First-principles data

According to DFT (PBEsol), Cs2 F2 H4 K3 Na1 (#5) (remark: doubtful: the cell and its end members may not have kept one structure) has a CsNa2H2F–CsK2H2F mixing energy (Immm endmembers as reference) of 9.937 meV per atom.